We ran HSE06 on the Oᵢ-Hᵢ complex in monoclinic ordered Hf₀.₅Zr₀.₅O₂ [Pc, No. 7] (ordered alloy, lowest-energy configuration for each charge state) (remark: not checked against measurements) and found that its shift of the defect formation energy on -1.5% hydrostatic volume change, q = +1, Fermi level pinned at the valence band maximum is 169 meV, its shift of the defect formation energy on +1.5% hydrostatic volume change, q = +1, Fermi level pinned at the valence band maximum is -176 meV, its E_form(ε_biax = -2%) − E_form(ε_biax = 0), (001) plane, q = +1, EF = EV is 159 meV, its E_form(ε_biax = +2%) − E_form(ε_biax = 0), (001) plane, q = +1, EF = EV is -167 meV, its change in defect formation energy at -1% strain under uniaxial stress along [100], charge state +1, Fermi level at the VBM is 56 meV and its change in defect formation energy at +1% strain under uniaxial stress along [100], charge state +1, Fermi level at the VBM is -52 meV.
We ran B2GP-PLYP-D3(BJ)//ωB97X-D3(BJ) on the gas-phase dissociation MoCp2H2 → MoCpH2 + Cp (remark: not checked against measurements) and found that its bond cleavage energy at 0 K is 5.48 eV.
We ran PBE0-D3(BJ)//ωB97X-D3(BJ) on the gas-phase dissociative electron attachment e⁻ + C3F3 → CF2C + CF⁻ (parent molecule: trifluoropropargyl radical) (remark: not checked against measurements) and found that its minimum energy thermochemically required for the reaction at 0 K is 5.18 eV.
When the fluorine-on-oxygen substitutional defect in amorphous indium-gallium-zinc oxide (In:Ga:Zn molar ratio of 1:1:2) (nearest neighbors of the original O atom: Ga (1.90 Å), Zn (2.08 Å), In (2.09 Å), Zn (2.25 Å), EF = EC, vs. ½F₂ and ½O₂) is calculated with HSE06 (remark: a learned potential made the glass; not checked against measurements; one site in one model; the ion has left its site, so it's more like an interstitial near a neutral vacancy; includes a lasting rearrangement of the glass), the defect formation energy E^f[X^q] for q = -1 is -0.04 eV.
We ran transition-state theory on r2SCAN+rVV10 on the reaction O-H* + Hf(NO3)4 → O-Hf(NO3)3* + HNO3 on OH-terminated a-MoO₃ (4.1 OH/nm²) as a model for molybdenum native oxide (supercell area 1.46 nm², p_gas = 10 Pa) (remark: this method missed its lab check on sticking probabilities; one patch of a glass that a learned potential made) and found that its Arrhenius activation energy referenced to the adsorbed state at 250 °C is 0.47 eV, its lg(A/s⁻¹) for the forward reaction of the adsorbed reactant, T = 250 °C is 14.1, its log10[k(250 °C)/s⁻¹] for the adsorbed precursor state reacting is 9.6 and its log10 of the reactive sticking probability at 250 °C is -0.1.
We ran r2SCAN-D4//ωB97X-D3(BJ) on gaseous Me2S (name: dimethyl sulfide) and found that its IE_ad is 8.38 eV.
When a surface Si atom (bonded to 3 Co and 3 Si, and to Cl of the adsorbate; 0.1 Å below the adsorbate-free surface's top heavy atom; one of 3 alike) beside intact adsorbed BCl3 on bare CoSi2(111), ending in a Si-Co-Si trilayer (coverage 0.91 per nm²) is calculated with RPBE ΔSCF on r2SCAN+rVV10 geometries (remark: its lab check passed, but had no case like this; at best metastable, as a reacted form is lower), the Fermi-referenced Si 2p3/2 XPS binding energy calibrated to a single measured peak is 99.58 eV and the silicon 2p3/2 core-electron binding energy shift (ΔCEBE) from the same level in the substrate is 0.08 eV.
We ran r2SCAN-D4//ωB97X-D3(BJ) on the gas-phase dissociative electron attachment e⁻ + MoCl3(PMe3)2 → MoCl2(PMe3)2⁻ + Cl (remark: not checked against measurements; a ground state's spin is unsure) and found that its minimum energy thermochemically required for the reaction at 0 K is 3.02 eV.
When adsorbed CF₃ on the Si₀.₅Ge₀.₅(100)-2×1 surface with singly H-terminated dimers (one H per dimer atom) (coverage 0.82 per nm², reacted: CHF3 (with H from the surface, unbound)) is calculated with ωB97M-V//r2SCAN+rVV10 (remark: not checked against measurements; one random arrangement of the alloy; other products may be lower), the reactive adsorption energy relative to the gas-phase molecule (negative = exothermic) is -1.77 eV.
When the N_{O}-N_{O} complex in ZnO (charge +2, C1 symmetry, local vibrational mode: the only one, mainly a stretch of N-N) is calculated with HSE06 at r2SCAN's lattice (remark: its lab check passed, but had no case like this; the structure may be metastable in r2SCAN; the structure changed as it relaxed), the ν_harm is 2422 cm^-1.
When gaseous FeCp(OH) (name: (cyclopentadienyl)(hydroxo)iron) is calculated with ωB97X-D3(BJ), the Hirshfeld atomic charge of Fe is 0.40 e, the Hirshfeld (stockholder) charge of coordinated cyclopentadienyl is -0.11 e, the q_Hirshfeld(OH) is -0.29 e, the Hirshfeld spin population on the Fe atom is 3.57, the total Hirshfeld spin population of the C5H5 fragment is 0.25 and the Hirshfeld spin population of the OH ligand is 0.18.
When a vacancy of S in zinc-blende ZnS [F-43m] (in its lowest form at each charge) is calculated with r2SCAN (remark: not checked against measurements), the V_rel (q = +2, EF = VBM) is 21.3 Å^3, the relaxation volume (charge state +2, electron reservoir at the CBM) is 40.0 Å^3, the biaxial strain coefficient of the formation energy ((001) plane, tensile strain positive) in charge state +2, Fermi energy at the valence-band maximum is -84 meV/% and the first derivative of the defect formation energy with respect to tensile strain, [110] uniaxial stress, q = +2, Fermi level pinned at the top of the valence band is -43 meV/%.
When the gas-phase reaction Ir(allyl)(CO)2 → Ir(CO)2 + allyl is calculated with CCSD(T)//PBE0-D3(BJ) (remark: not checked against measurements; spin-orbit coupling is treated only roughly; the program warned about an electronic state), the BDE at 298 K is 342.1 kJ mol⁻¹.
When MoO2Cl2 adsorbed on a full inhibitor layer of (dimethylamino)trimethylsilane (bound by SiMe3(NMe2) + H* → SiC3H9* + C2H7N; 3.9 per nm²), less one molecule per cell, on amorphous Ta₂O₅ with 4.7 OH/nm² (1.27 nm² supercell) is calculated with HSE06-D3(BJ)//r2SCAN+rVV10 (remark: not checked against measurements; one patch of a glass that a learned potential made; the slab has a lower form), the adsorption energy of the intact molecule, negative when bound is -0.90 eV.
We ran LAK on r2SCAN geometries on germanium-doped R3m InGaZnO₄ with a dopant concentration of 1.4×10²¹ cm⁻³ (11.1% of the zinc sites) (Ga and Zn on separate crystal planes, periodically arranged neutral dopants, cell fixed to the undoped r2SCAN one, spin-orbit interaction omitted) (remark: not checked against measurements) and found that its calculated band gap of the pristine host is 1.981 eV.
When gaseous SO2(OH)⁺ (singlet, cation of: hydroxodioxosulfur) is calculated with ωB97X-D3(BJ), the zero-point energy is 0.656 eV, the lowest harmonic vibrational wavenumber is 462 cm^-1 and the highest ν_harm is 3591 cm^-1.
We ran ωB97M-V//ωB97X-D3(BJ) on the gas-phase dissociation Ni(CO)(CNMe)⁺ → Ni(CNMe) + CO⁺ (CNMe: methyl isocyanide) (remark: not checked against measurements; unsure, as CCSD(T) disagrees; the double hybrid and the other functionals disagree) and found that its 0 K dissociation energy is 10.05 eV.
When acetylacetone (enol) adsorbed on bare Ti(0001) (coverage 0.84 per nm², intact) is calculated with r2SCAN+rVV10 (remark: the slab's magnetism is unchecked; the slab's magnetism is probably much exaggerated; at best metastable, as a reacted form is lower in r2SCAN+rVV10), the shortest C-Ti bond length between adsorbate and surface is 2.19 angstrom, the shortest O-Ti bond length between adsorbate and surface is 2.01 angstrom, the shortest H-Ti bond length between adsorbate and surface is 2.18 angstrom, the largest C-O bond length change, adsorbed minus free molecule is 0.217 angstrom, the largest change in d(C–C) from the free to the adsorbed molecule is 0.165 angstrom and the largest O-H bond length change, adsorbed minus free molecule is -0.068 angstrom.
When the Σ3 (112)[1-10] symmetric tilt grain boundary in rock-salt TiN is calculated with r2SCAN (remark: not checked against measurements), the grain boundary energy is 2.389 J/m2 and the excess volume divided by interface area, δV is 0.42 angstrom.
We ran HSE06 ΔSCF on r2SCAN geometries on an O atom (neighbours Zn at 1.93 Å (which has 4 O), Zn at 2.00 Å (4 O), Zn at 2.17 Å (4 O), In at 2.23 Å (4 O); 2.59 Å from the defect) at interstitial H (charge -1; as H on metal; nearest metals Zn at 1.6 Å, In at 1.9 Å, Zn at 2.7 Å, Zn at 2.8 Å and Zn at 2.8 Å) in amorphous In-Zn-O with In:Zn = 1:2 (remark: not checked against measurements; a learned potential made the glass; the structure isn't a minimum in HSE06; usually not the lowest form at this charge; without the cell's charged background, about 0.2 eV higher per unit of positive charge) and found that its EB(O 1s) − ⟨EB(O 1s, defect-free film)⟩ is 0.21 eV.
When the Oᵢ-Fᵢ complex in Ge (at the experimental lattice parameters, charge state -1) is calculated with r2SCAN (remark: such values missed their lab check; one k-point can split like atoms by about 0.3 eV), the initial-state Ge 2p BE shift vs. the perfect crystal (avg. of 2 atoms, 3.7 Å from defect center) is -0.24 eV, the initial-state Ge 2p BE shift vs. the perfect crystal (avg. of 2 atoms, 3.8 Å from defect center) is -0.23 eV, the Ge 2p XPS binding energy shift from the pristine host (initial-state approximation, one atom 4.5 Å away from the defect center) is -0.21 eV, the Ge 2p XPS binding energy shift from the pristine host (initial-state approximation, one atom 4.6 Å away from the defect center) is -0.17 eV and the Ge 2p XPS binding energy shift from the pristine host (initial-state approximation, one atom 5.3 Å away from the defect center) is -0.36 eV.
When an O atom (in C2H7O2Si; bonded to H and O; accepting an H bond from O, donating an H bond to O) of the adsorbed product of the step O-SiMe2(NMe2)* + H2O2 → O-SiMe2(OOH)* + HNMe2 (earlier: SiMe2(NMe2)2 binds at O-H and loses NMe2 as HNMe2) on OH-terminated α-cristobalite SiO₂(101) bearing 4.9 single Si–OH groups per square nanometer (areal coverage of 0.61 per square nanometer) is calculated with r2SCAN on r2SCAN+rVV10 geometries (remark: the product may have lower forms), the O Bader charge (ground state) is -0.66 e.
When N₂H₄* decomposition to 2 NH₂* on the (0001) surface of ruthenium already carrying 1.9 cyclopentadienyl (Cp) groups per square nanometer (surface cell area 1.59 nm²) is calculated with optB88-vdW//rev-vdW-DF2 (remark: the same calculation in rev-vdW-DF2 missed its lab check on clean surfaces' barriers; the clean surface's cell may differ in width), the change in transition-state energy from the clean surface, with both energies relative to the gas is 0.46 eV.
We ran rev-vdW-DF2 on CH₃NHCH₂(a) → CH₃NHCH(a) + H(a) on the Mo(110) facet (remark: this method missed its lab check) and found that its activation barrier relative to the adsorbed reactant is 0.53 eV.